{"compound": "NH* dissociation to H* and N* on the Al/Sc-terminated Al3Sc(111) surface", "method": "r2SCAN+rVV10//rev-vdW-DF2", "remark": "the same calculation in rev-vdW-DF2 missed its lab check", "activation energy (E_a) relative to the adsorbed reactant state [eV]": 1.87}
{"compound": "the reaction Al(iPr-amd)(CH3)* → Al(CH3)* + iPr-amd* on Al-terminated θ-CuAl2(001)", "system": "iPr-amd: N,N'-diisopropylacetamidinate", "method": "optB88-vdW//rev-vdW-DF2", "remark": "the same calculation in rev-vdW-DF2 missed its lab check; the saddle has no imaginary mode on a rigid slab", "activation energy (E_a) relative to the adsorbed reactant state [eV]": 0.92}